First-principles data

| Formula | Symmetry | Method | Result | experimental value |
|---|---|---|---|---|
| K2O2 | #64 | PET-OMat (a learned potential that was trained on PBE), at its own relaxed structure and not DFT's | formation energy -1.06 eV/atom | formation enthalpy -494.1 kJ/mol (298.15 K) |
| rock-salt NTi | - | MS2 | net magnetic moment 0.00 μB/atom | - |